Simulation summary

Calculations on GaI6In2Na (No. 148) with mBEEF yield a formation energy per atom of -0.7 eV per atom.

With LDA, we obtain for InNaO4Pb (No. 82) (remark: doubtful: it includes the strain energy of another functional's geometry) a formation energy per atom of -1.3 eV per atom.

With r2SCAN, we obtain for La3S6Y (No. 156) a formation energy per atom of -2.4 eV per atom.

Calculations on AlPt5 (No. 189) with optB86b-vdW yield a formation energy per atom of -0.4 eV per atom.